Computed values

| formula | symmetry | theory | longitudinal speed of sound in a polycrystal [km/s] | transverse speed of sound in a polycrystal [km/s] | elastic Debye temperature [K] |
|---|---|---|---|---|---|
| orthorhombic HfTe3Se | Ama2 | PBEsol | 2.920 | 1.847 | 198.0 |